Ge(100)-(2×1), with one H on each dimer atom, reaction PCl3 → PCl2* + Cl*, 1.28 nm² cell by HSE06-D3(BJ)//r²SCAN+rVV10 (remark: not checked against measurements; other bonds change too) => ΔE, separated reactants → adsorbed products -0.69 eV
hydroxylated monoclinic HfO2(-111), with 2.3 terminal OH and 2.3 bridging OH per nm², reaction C3H9OSi* + H* → C3H10OSi at a full inhibitor layer of (dimethylamino)trimethylsilane (bound by SiMe3(NMe2) + H* → SiC3H9* + C2H7N; 3.1 per nm²), 1.31 nm² cell by optB88-vdW//r²SCAN+rVV10 (remark: r2SCAN+rVV10 missed its lab check on layers' densities and losses) => reaction energy to the adsorbed products 0.59 eV, reaction energy to the separated products 1.95 eV, ΔE_des (gaseous product) 1.35 eV
bare (111) face of copper, reaction C4H11O3Si* + H2 → Si(nBu)(OH)3 + H* at a full inhibitor layer of butyltrihydroxysilane (bound by Si(nBu)(OH)3 → SiC4H11O3* + ½ H2; 5.4 per nm²), 1.48 nm² supercell by optB88-vdW//r²SCAN+rVV10 (remark: r2SCAN+rVV10 missed its lab check on layers' densities and losses; other bonds change too; the reference surface relaxed to a lower form) => reaction energy from the separated reactants to the separated products 1.96 eV, ΔE_des (gaseous product) 1.45 eV
a-SiO₂ (4.1 OH/nm²), reaction O-H* + MoO2Cl2 → O-MoO2Cl* + HCl at a full inhibitor layer of phenylphosphonic acid (bound by PhPO3H2 + OH* → PC6H6O3* + H2O; 3.4 per nm²), 1.45 nm² supercell by rev-vdW-DF2//r²SCAN+rVV10 (remark: not checked against measurements; a surface atom is drawn up, over an unknown barrier; one patch of a glass that a learned potential made; the slab has a lower form) => ΔE, separated reactants → adsorbed products 0.78 eV, reaction energy from the separated reactants to the separated products 0.77 eV
bare Mo(110), reaction MoF6 → MoF4* + F* + F* at a full inhibitor layer of trimethoxy(propyl)silane (bound by Si(nPr)(OMe)3 → SiC5H13O2* + CH2O* + ½ H2; 2.0 per nm²), 1.54 nm² cell by optB88-vdW//r²SCAN+rVV10 (remark: not checked against measurements; the inhibitors move aside, over an unknown barrier) => ΔE, separated reactants → adsorbed products -3.04 eV
bare (0001) face of cobalt, reaction Hf(MeCp)2Me2 → Hf(MeCp)Me2* + MeCp* (Hf(MeCp)2Me2 = dimethylbis(methylcyclopentadienyl)hafnium), 1.47 nm² supercell by r²SCAN+rVV10 (remark: not checked against measurements) => ΔE, separated reactants → adsorbed products -2.32 eV
amorphous MoO₃ with an OH density of 4.1 nm⁻², as a model of native Mo oxide, reaction O-H* + MoO2Cl2 → O-MoO2Cl* + HCl at a full inhibitor layer of pyridine (bound by pyridine → C5H4N* + H*; 2.0 per nm²), 1.46 nm² supercell by optB88-vdW//r²SCAN+rVV10 (remark: not checked against measurements; a structure isn't fully relaxed; one patch of a glass that a learned potential made) => reaction energy from the separated reactants to the separated products -0.62 eV
Si(100)-(2×1), with one NH2 and one H on each dimer, and every NH2 on the same side of the row, reaction N-H* + Hf(NEtMe)4 → N-Hf(NEtMe)3* + HNEtMe (Hf(NEtMe)4 = tetrakis(ethylmethylamido)hafnium), 1.18 nm² cell by r²SCAN+rVV10 (remark: not checked against measurements) => ΔE, separated reactants → adsorbed products -1.29 eV, reaction energy from the separated reactants to the separated products -0.56 eV, ΔE_des (gaseous product) 0.73 eV
β-Si3N4(0001) with 6.0 Si-H and 6.0 NH per nm², reaction Si-H* + Ru(EtCp)2 → Si-Ru(EtCp)* + EtCpH (Ru(EtCp)2 = bis(ethylcyclopentadienyl)ruthenium), 1.50 nm² cell by HSE06-D3(BJ)//r²SCAN+rVV10 (remark: not checked against measurements) => ΔE, separated reactants → adsorbed products 1.30 eV, reaction energy from the separated reactants to the separated products 1.80 eV, ΔE_des (gaseous product) 0.50 eV
a-Al₂O₃ (7.2 OH/nm²), reaction SiCl4 → SiCl3* + Cl* (with one of the surface's OH pulled off it and onto the Si in the product's settled form, so that the unit has no bond to the surface), 1.11 nm² supercell by rev-vdW-DF2//r²SCAN+rVV10 (remark: not checked against measurements; a product has no bond to the surface, and might desorb; one patch of a glass that a learned potential made; other bonds change too; the slab has a lower form) => reaction energy with the products still adsorbed and the surface annealed, referenced to the separated reactants -0.89 eV
bare c-TaN(100) (distorted), reaction Hf(NEtMe)4 → C12H31HfN4* + H* (by C-H scission, on the surface's metal atoms; Hf(NEtMe)4 = tetrakis(ethylmethylamido)hafnium), 1.54 nm² supercell by RPBE//r²SCAN+rVV10 (remark: not checked against measurements; a structure isn't fully relaxed; its electronic state is in doubt; the ideal slab's distortion is peculiar to this cell) => reaction energy with the products still adsorbed and the surface annealed, referenced to the separated reactants -0.15 eV
TiN (100), bare, reaction C2H5S* → C2H4 + SH* at a full inhibitor layer of diethyl disulfide (bound by Et2S2 → 2 C2H5S*; 2.8 per nm²), 1.78 nm² supercell by rev-vdW-DF2//r²SCAN+rVV10 (remark: r2SCAN+rVV10 missed its lab check on layers' densities and losses) => reaction energy to the adsorbed products 1.02 eV, reaction energy to the separated products 1.34 eV, ΔE_des (gaseous product) 0.32 eV